{"formula": "substitutional P at a top-layer Si site of the Si-terminated IrSi(011) surface", "case": "b < a < c setting", "xc": "r²SCAN+rVV10 on rescaled rev-vdW-DF2 geometries", "remark": "the same calculation in rev-vdW-DF2 missed its lab check on pure metals", "substitution energy (P taken from gaseous PH3 minus 3/2 H2, Si returned to solid Si) [eV]": -0.24, "segregation energy (from the like site 4.5 Å deep, negative if this site is favored) [eV]": -0.41}
{"formula": "W in place of one Si atom 5.4 Å below the Sc-terminated ScSi(010) surface", "case": "axes c < a < b", "xc": "rev-vdW-DF2", "remark": "this method missed its lab check on pure metals; run without spin, though it may be magnetic", "substitution energy (W taken from solid W, Si returned to solid Si) [eV]": 3.72}
{"formula": "single Ge_Ir defect on a site 4.6 Å under the stepped (211) surface of Ir", "xc": "rev-vdW-DF2", "remark": "this method missed its lab check on pure metals", "substitution energy (Ge taken from solid Ge, Ir returned to solid Ir) [eV]": 0.62}
{"formula": "Ru substituting for one Nb atom at a depth of 4.1 Å in Si-terminated NbSi2(10-12)", "xc": "rev-vdW-DF2", "remark": "this method missed its lab check on pure metals", "substitution energy (Ru taken from solid Ru, Nb returned to solid Nb) [eV]": 0.75}
{"formula": "Pt in place of one Al atom 2.8 Å below the Al-terminated RuAl(100) surface", "xc": "RPBE on rescaled rev-vdW-DF2 geometries", "remark": "the same calculation in rev-vdW-DF2 missed its lab check on pure metals", "substitution energy (Pt taken from solid Pt, Al returned to solid Al) [eV]": 1.59, "segregation energy (from the like site 5.8 Å deep, negative if this site is favored) [eV]": -0.19}
{"formula": "Sb in place of one Ni atom 3.8 Å below the Ni-terminated δ-Ni2Si(100) surface", "case": "axes b < a < c", "xc": "rev-vdW-DF2", "remark": "this method missed its lab check on pure metals; the clean slab may be magnetic; a host atom moved far off its site; metastable, as a structure with a displaced host atom lies lower", "substitution energy (Sb taken from gaseous SbH3 minus 3/2 H2, Ni returned to ferromagnetic solid Ni) [eV]": 1.66}
{"formula": "one I atom filling a monovacancy 4.6 Å beneath the Ru(10-10) surface", "xc": "rev-vdW-DF2", "remark": "this method missed its lab check on pure metals", "substitution energy (I taken from gaseous HI minus ½ H2, Ru returned to solid Ru) [eV]": 3.64}
{"formula": "Sb substituting for one Mo atom at a depth of 1.5 Å in Si-terminated Mo3Si(110)", "case": "Sb shifts off the site during geometry optimization", "xc": "BEEF-vdW on rescaled rev-vdW-DF2 geometries", "remark": "the same calculation in rev-vdW-DF2 missed its lab check on pure metals", "substitution energy (Sb taken from gaseous SbH3 minus 3/2 H2, Mo returned to solid Mo) [eV]": -0.32, "segregation energy (from the like site 4.1 Å deep, negative if this site is favored) [eV]": -1.99}
{"formula": "carbon substituted for one silicon atom 4.2 Å beneath the silicon-terminated (011) surface of RhSi with the MnP-type structure", "case": "b < a < c setting", "xc": "BEEF-vdW on rescaled rev-vdW-DF2 geometries", "remark": "the same calculation in rev-vdW-DF2 missed its lab check on pure metals", "substitution energy (C taken from gaseous CH4 minus 2 H2, Si returned to solid Si) [eV]": 5.05}
{"formula": "one In atom filling a single Co vacancy 0.1 Å beneath the Co/Si-terminated (100) facet of CoSi", "case": "In shifts off the site during geometry optimization", "xc": "rev-vdW-DF2", "remark": "this method missed its lab check on pure metals; the clean slab may be magnetic", "substitution energy (In taken from gaseous InH3 minus 3/2 H2, Co returned to ferromagnetic solid Co) [eV]": -1.73}
{"formula": "Zn substituting for one Ti atom at a depth of 1.8 Å in Si-terminated C54 TiSi2(111)", "case": "zinc atom shifts off its nominal site on relaxing, crystal axes a < b < c", "xc": "RPBE on rescaled rev-vdW-DF2 geometries", "remark": "the same calculation in rev-vdW-DF2 missed its lab check on pure metals; the clean surface is partly reconstructed", "substitution energy (Zn taken from solid Zn, Ti returned to solid Ti) [eV]": 2.38, "segregation energy (from the like site 4.7 Å deep, negative if this site is favored) [eV]": -0.92}
{"formula": "P_Ir in IrAl(110) (Al/Ir-terminated, site depth 0.3 Å)", "case": "P shifts off the site during geometry optimization", "xc": "BEEF-vdW on rescaled rev-vdW-DF2 geometries", "remark": "the same calculation in rev-vdW-DF2 missed its lab check on pure metals", "substitution energy (P taken from gaseous PH3 minus 3/2 H2, Ir returned to solid Ir) [eV]": 0.97, "segregation energy (from the like site 4.4 Å deep, negative if this site is favored) [eV]": -2.17}
{"formula": "N in place of one W atom 2.2 Å below the W(110) surface", "case": "N relaxes off the site", "xc": "r²SCAN+rVV10 on rescaled rev-vdW-DF2 geometries", "remark": "the same calculation in rev-vdW-DF2 missed its lab check on pure metals", "substitution energy (N taken from gaseous NH3 minus 3/2 H2, W returned to solid W) [eV]": 2.93, "segregation energy (from the like site 4.4 Å deep, negative if this site is favored) [eV]": -0.38}
{"formula": "Cu_Co in CoAl(110) (Al/Co-terminated, site depth 0.2 Å)", "xc": "BEEF-vdW on rescaled rev-vdW-DF2 geometries", "remark": "the same calculation in rev-vdW-DF2 missed its lab check on pure metals", "substitution energy (Cu taken from solid Cu, Co returned to ferromagnetic solid Co) [eV]": -0.06, "segregation energy (from the like site 4.1 Å deep, negative if this site is favored) [eV]": -1.09}
{"formula": "Na on Ti's site in amorphous Ti42Si8N50", "case": "mean over sites", "xc": "r2SCAN", "remark": "not checked against measurements; a learned potential made the glass", "substitution energy (against bulk Na and bulk Ti) [eV]": 1.87}
{"formula": "F in place of one Al atom 2.7 Å below the Al-terminated γ-TiAl(110) surface", "case": "indices of the four-atom cell, F relaxes off the site", "xc": "r²SCAN+rVV10 on rescaled rev-vdW-DF2 geometries", "remark": "the same calculation in rev-vdW-DF2 missed its lab check on pure metals; the slab may have a lower magnetic state", "substitution energy (F taken from gaseous HF minus ½ H2, Al returned to solid Al) [eV]": 1.65, "segregation energy (from the like site 5.5 Å deep, negative if this site is favored) [eV]": -0.10}
{"formula": "Ti in place of one Si atom in the top plane of the Mo/Si-terminated tetragonal MoSi2(110) surface", "xc": "BEEF-vdW on rescaled rev-vdW-DF2 geometries", "remark": "the same calculation in rev-vdW-DF2 missed its lab check on pure metals", "substitution energy (Ti taken from solid Ti, Si returned to solid Si) [eV]": -0.39, "segregation energy (from the like site 4.5 Å deep, negative if this site is favored) [eV]": -1.27}
{"formula": "S in place of one Cu atom 2.5 Å below the Cu(110) surface", "xc": "r²SCAN+rVV10 on rescaled rev-vdW-DF2 geometries", "remark": "the same calculation in rev-vdW-DF2 missed its lab check on pure metals", "substitution energy (S taken from gaseous H2S minus H2, Cu returned to solid Cu) [eV]": 0.70, "segregation energy (from the like site 3.7 Å deep, negative if this site is favored) [eV]": -0.06}
{"formula": "single As_Mo defect on a site 4.0 Å under the stepped (321) surface of Mo", "xc": "RPBE on rescaled rev-vdW-DF2 geometries", "remark": "the same calculation in rev-vdW-DF2 missed its lab check on pure metals", "substitution energy (As taken from gaseous AsH3 minus 3/2 H2, Mo returned to solid Mo) [eV]": 0.19}
{"formula": "Ge in place of one Si atom 5.6 Å below the Si-terminated ZrSi2(021) surface", "case": "axes c < a < b", "xc": "r²SCAN+rVV10 on rescaled rev-vdW-DF2 geometries", "remark": "the same calculation in rev-vdW-DF2 missed its lab check on pure metals", "substitution energy (Ge taken from solid Ge, Si returned to solid Si) [eV]": 0.12}
{"formula": "Sn in place of one Si atom 0.4 Å below the Si-terminated TaSi2(10-12) surface", "xc": "RPBE on rescaled rev-vdW-DF2 geometries", "remark": "the same calculation in rev-vdW-DF2 missed its lab check on pure metals", "substitution energy (Sn taken from solid α-Sn, Si returned to solid Si) [eV]": -0.16, "segregation energy (from the like site 4.2 Å deep, negative if this site is favored) [eV]": -1.97}
{"formula": "substitutional Ni at the Ru site 2.2 Å below the Ru/Si-terminated (110) surface of CsCl-type RuSi", "xc": "RPBE on rescaled rev-vdW-DF2 geometries", "remark": "the same calculation in rev-vdW-DF2 missed its lab check on pure metals", "substitution energy (Ni taken from ferromagnetic solid Ni, Ru returned to solid Ru) [eV]": 0.65, "segregation energy (from the like site 4.2 Å deep, negative if this site is favored) [eV]": -0.36}
{"formula": "I in place of one Al atom 1.1 Å below the Al-terminated Al3Ta(110) surface", "case": "I relaxes off the site", "xc": "r²SCAN+rVV10 on rescaled rev-vdW-DF2 geometries", "remark": "the same calculation in rev-vdW-DF2 missed its lab check on pure metals; metastable, as the impurity lies lower away from the site", "substitution energy (I taken from gaseous HI minus ½ H2, Al returned to solid Al) [eV]": 1.90, "segregation energy (from the like site 4.0 Å deep, negative if this site is favored) [eV]": -3.05}
{"formula": "S substituting for one Co atom at a depth of 0.7 Å in Si-terminated CoSi2(111)", "case": "S shifts off the site during geometry optimization", "xc": "rev-vdW-DF2", "remark": "this method missed its lab check on pure metals; the thin clean slab is slightly more stable with its upper planes slid", "substitution energy (S taken from gaseous H2S minus H2, Co returned to ferromagnetic solid Co) [eV]": 0.44, "segregation energy (from the like site 3.8 Å deep, negative if this site is favored) [eV]": -1.42}